DFT results

## hydroxylated α-cristobalite SiO₂(101) (single silanols, 4.9 OH/nm²), band of the O-H stretch of weakly hydrogen-bonded OH bonded to Si (3 modes per cell) at the reacting site before the step O-H* + Hf(OMe)4 → O-Hf(OMe)3* + MeOH, lateral cell size 1.6 nm²
r²SCAN+rVV10 results
remark: such values missed their lab check in r2SCAN+rVV10; rough for a hydrogen-bonded group
anharmonic vibrational frequency in the Morse approximation: 3498 cm^-1